DFT results

crystal & space group & system & method & remark & result \\
\hline
monoclinic hafnium dioxide & P2$_{1}$/c & Sn replacing Hf paired with an O vacancy (Sn$_{Hf}$–V$_{O}$), charge -1, spin 1/2, on the O site with 3 Hf at a mean 2.08 Å, about C1 symmetry, nucleus: O with 3 Hf at 2.08 to 2.14 Å, 2.89 Å from the atom with the most spin & PBEsol on HSE06 geometries & - & Fermi contact hyperfine coupling a$_{iso}$ of ¹⁷O -15.1 MHz; anisotropic ¹⁷O hyperfine coupling constant b (A∥ = a + 2b) -2.11 MHz; C$_{Q}$(¹⁷O) 1.74 MHz; local spin population from Voronoi analysis 0.029 electrons \\
gas-phase reaction [BH2(OH)]2 → 2 BH2(OH) & - & - & CCSD(T)//PBE0-D3(BJ) & not checked against measurements & enthalpy change of dissociation at 298 K 28.6 kJ mol⁻¹ \\
Ni2Ga3 & P-3m1 & - & RPBE & not checked against measurements & squared Drude plasma frequency (ħω_p)² along a 30.9 eV²; cc component of the squared intraband plasma frequency, (ħω_p,cc)² 18.4 eV² \\
gaseous MoHCl4 & - & - & PBE0-D3(BJ) & - & central-atom-to-ligand Mo-H distance 1.648 Å; shortest Mo-Cl bond length (center to ligand) 2.219 Å; maximum Mo-Cl distance between the central atom and its ligands 2.266 Å; intrinsic atomic orbital charge on the central Mo 1.09 e; Q$_{Bader}$ of the central Mo 1.91 e \\
the gas-phase dissociative electron attachment e⁻ + InMe(nPr) → InMe⁻ + nPr & - & - & CCSD(T)//ωB97X-D3(BJ) & not checked against measurements & thermochemical reaction threshold ΔE(0 K) 0.74 eV \\
fluorinated α-Al$_{2}$O$_{3}$(0001) with 10.2×10¹⁴ F/cm² & - & reaction Al(Me2amd)* + 2 F* → Al vacancy + AlF2(Me2amd)(g) (Me2amd = N,N'-dimethylacetamidinate) at a top Al atom (originally bonded to 3 F and 3 O), for a reconstructed variant of the surface, lateral cell area 1.37 nm² & HSE06-D3(BJ)//r²SCAN+rVV10 & not checked against measurements; the starting site has a lower form; the surface has many rebuilt forms, and lower ones may exist & E$_{des}$ of the etch product 5.37 eV \\
Ir–C$_{2}$H$_{4}$ bond cleavage in adsorbed Ir(C$_{2}$H$_{4}$), giving Ir* + C$_{2}$H$_{4}$*, on Ir(111) & - & - & optB88-vdW//rev-vdW-DF2 & this method puts whole depositions too far uphill & ΔE of reaction with adsorbates at infinite separation 0.67 eV \\
initially adsorbate-free anatase TiO$_{2}$(101) with 0.9 × 10¹⁴ O atoms/cm² replaced, 2 Cl for each O & - & surface unit cell of 1.16 nm² & r²SCAN+rVV10 & - & mean net atomic charge (Bader) of added Cl with 2 Ti neighbors -0.60 e; d_Cl-Ti (avg.), added Cl bound to 2 Ti 2.466 Å \\
gaseous TeO2Br & - & name: bromodioxotellurium & ωB97X-D3(BJ) & - & Hirshfeld atomic charge of Te 0.72 e; per-atom O Hirshfeld charge -0.33 e; Hirshfeld atomic charge of Br -0.06 e; Hirshfeld atomic spin population of tellurium 0.19; Hirshfeld N$_{α}$ − N$_{β}$ for each O atom 0.35; Hirshfeld atomic spin population of bromine 0.11 \\
gas-phase dissociative electron attachment e⁻ + S(OMe)2 → S(OMe) + OCH3⁻ & - & - & PBE0-D3(BJ)//ωB97X-D3(BJ) & not checked against measurements & thermochemical reaction threshold ΔE(0 K) 1.19 eV \\
reaction Al(CH3)(Cp)* → Al(CH3)* + (Cp)* on Al/Sc-terminated Al3Sc(111) & - & - & optB88-vdW//rev-vdW-DF2 & the same calculation in rev-vdW-DF2 missed its lab check & E$_{TS}$ − E$_{IS}$, with the adsorbed reactant as initial state 0.17 eV \\
Mo (110), bare & - & reaction Si(nPr)Cl3 → SiC3H7* + Cl* + Cl* + Cl* (in which further bonds part too; Si(nPr)Cl3 = trichloro(propyl)silane), 10 Pa gas pressure, 1.12 nm² cell & transition-state theory on r²SCAN+rVV10 & this method missed its lab check on sticking probabilities; an upper limit; no saddle was found & log10 of the reaction probability at 250 °C 0.0 \\